| crystal | system | theory | remark | result |
|---|---|---|---|---|
| CHCHCC_ads on molybdenum (321) | - | rev-vdW-DF2 | - | net Bader charge of the adsorbate -1.99 e; adsorption-induced work function change at a coverage of one adsorbate per 1.11 nm² -0.17 eV; upper end of the adsorbate's harmonic vibrational spectrum 3032 1/cm |
| Al(C2H5)Cl on Al-terminated γ-TiAl(110) | - | rev-vdW-DF2 | - | net Bader charge of the adsorbate -0.59 e; adsorption-induced work function change at a coverage of one adsorbate per 1.37 nm² 0.13 eV; upper end of the adsorbate's harmonic vibrational spectrum 2983 1/cm |
| SnI4 adsorbed on hydroxylated α-cristobalite SiO2(101) with 4.9 single Si–OH groups per nm² | associative (non-dissociative) adsorption at 0.61 nm⁻² | r2SCAN+rVV10 | - | net Bader charge of the adsorbate 0.09 e; E_vac(after adsorption) − E_vac(before adsorption) -0.22 eV |
| RuCpEt(CO)2 adsorbed on bare Ru(0001) | coverage 0.99 per nm², intact | r2SCAN+rVV10 | at best metastable, as a reacted form is lower in r2SCAN+rVV10 | net Bader charge of the adsorbate -0.93 e; change in work function on adsorption (ΔΦ) -1.17 eV |
| N2O adsorbed on bare β-Si3N4(0001) | coverage 0.67 per nm², intact | r2SCAN+rVV10 | the surface is metastable, as it has a lower form | net Bader charge of the adsorbate -1.03 e; E_vac(after adsorption) − E_vac(before adsorption) 0.09 eV |
| N,N'-dimethylacetamidine adsorbed on hydroxylated α-Al2O3(0001), with 15.3 bridging OH per nm² | associative (non-dissociative) adsorption at 0.73 nm⁻² | r2SCAN+rVV10 | - | net Bader charge of the adsorbate 0.03 e; E_vac(after adsorption) − E_vac(before adsorption) -0.41 eV |
| CH3N(CH2)NH2_ads on rhodium (111) | - | rev-vdW-DF2 | - | net Bader charge of the adsorbate 0.06 e; adsorption-induced work function change at a coverage of one adsorbate per 1.01 nm² -1.51 eV; upper end of the adsorbate's harmonic vibrational spectrum 3326 1/cm |
| cyclo[CH2CH2CH2CHCHCH] adsorbed on Si-terminated C49-TiSi2(021) (axes a < c < b) | - | rev-vdW-DF2 | the surface itself rearranges | net Bader charge of the adsorbate -1.62 e; adsorption-induced work function change at a coverage of one adsorbate per 1.36 nm² -0.65 eV; upper end of the adsorbate's harmonic vibrational spectrum 2973 1/cm |
| SiCl4 adsorbed on Si(111), with one Cl on each top Si atom | coverage 0.87 per nm², intact | r2SCAN+rVV10 | - | net Bader charge of the adsorbate 0.01 e; E_vac(after adsorption) − E_vac(before adsorption) 0.00 eV |
| H2S on clean Ni(111) | associative (non-dissociative) adsorption at 1.20 nm⁻² | r2SCAN+rVV10 | at best metastable, as a reacted form is lower in r2SCAN+rVV10 | net Bader charge of the adsorbate -0.04 e; change in work function on adsorption (ΔΦ) -0.90 eV; size of the Hirshfeld-partitioned spin moment on the adsorbed species 0.03 Bohr magnetons |
| Sr(C5Me5)2 adsorbed on bare Cu(111) | associative (non-dissociative) adsorption at 0.67 nm⁻² | r2SCAN+rVV10 | - | net Bader charge of the adsorbate 0.06 e; change in work function on adsorption (ΔΦ) -1.23 eV |
| HBr adsorbed on chlorinated monoclinic HfO2(-111), with 2.3 terminal Cl and 6.9 bridging Cl per nm² | coverage 0.76 per nm², intact | r2SCAN+rVV10 | - | net Bader charge of the adsorbate -0.02 e; E_vac(after adsorption) − E_vac(before adsorption) 0.19 eV |
| Co(CO)(NO) adsorbed on Co(0001) | - | rev-vdW-DF2 | a ligand is bound by another atom than usual | net Bader charge of the adsorbate -1.04 e; adsorption-induced work function change at a coverage of one adsorbate per 0.85 nm² 0.01 eV; upper end of the adsorbate's harmonic vibrational spectrum 1378 1/cm |
| IrF on Ir(111) with 7.8 preadsorbed O atoms per nm² | 1.03 nm² of surface per periodic cell | rev-vdW-DF2 | - | net Bader charge of the adsorbate 0.39 e; ΔΦ_ads 0.02 eV; upper end of the adsorbate's harmonic vibrational spectrum 618 1/cm |
| SiH3 adsorbed on Si-terminated tetragonal MoSi2(112) precovered with 4.0 N(CH3)2 per nm² | 1.24 nm² of surface per periodic cell | rev-vdW-DF2 | an adsorbed state may be short-lived | net Bader charge of the adsorbate -0.08 e; ΔΦ_ads 0.16 eV; upper end of the adsorbate's harmonic vibrational spectrum 2160 1/cm |
| CH2C(C)NH2/β-Mo2N(001) (mixed Mo/N termination) | - | rev-vdW-DF2 | the program warned about an electronic state | net Bader charge of the adsorbate -1.02 e; adsorption-induced work function change at a coverage of one adsorbate per 1.08 nm² -0.46 eV; upper end of the adsorbate's harmonic vibrational spectrum 3431 1/cm |